Computed values

Crystal & Symmetry & Theory & Au–neighbour distance averaged over the 7 closest atoms [angstrom] & Ag–neighbour distance averaged over the 7 closest atoms [angstrom] \\
\hline
Ag5AuSn4Sb4 & #2 & GGA-PBEsol & 2.837 & 2.851 \\